First-principles data

formula	system	theory	remark	shortest bond length of the C atom, to Ti [Å]	carbon Bader charge [e]
C at N's lattice site in an m-ZrO2(010) stack between TiN(001) electrodes, excess O 5.5 nm⁻²	at interface 1, in the electrode monolayer next to the oxide, with 5 Ti–defect bonds, 9.2×10¹³ cm⁻²	r²SCAN	one site in one model	2.08	-1.71